DFT results

- RuGe2 in C2/m, #12, at 5 GPa: DFT-r2SCAN (remark: without LO-TO splitting) highest phonon wavenumber at q = 0 (without LO–TO splitting) 347 cm^-1
- La3TaO7 in C222_1, #20: DFT (LDA) (remark: doubtful) calculated minimum vertical band gap 3.704 eV; vs measured: La3TaO7 (orthorhombic weberite, Cmcm): band gap = 4.6 eV
- Ca2PtSe in R-3m, #166, on the lattice of Ba2PtSe: DFT-HSE06 calculated VBM–CBM gap 1.49 eV
- AlB2 in P6/mmm, #191, +1% uniaxial strain along [0001]: DFT-PBEsol cell volume per atom 8.5 Å^3/atom
- Y2W2S9 in P-1, #2: optB88-vdW calculated minimum vertical band gap 0.547 eV
- RbTcF6 in Fm-3m, #225, +1% biaxial strain in the (110) plane: DFT-HSE06 (remark: doubtful) calculated VBM–CBM gap 2.14 eV
- Mg2Cd3S4Se in Imm2: DFT-r2SCAN (remark: doubtful) orientationally averaged effective hole mass (harmonic average) 0.534 m_0
- ordered In0.25Al0.75As in I-42m, #121: DFT-r2SCAN (remark: without LO-TO splitting) highest phonon wavenumber at q = 0 (without LO–TO splitting) 374 cm^-1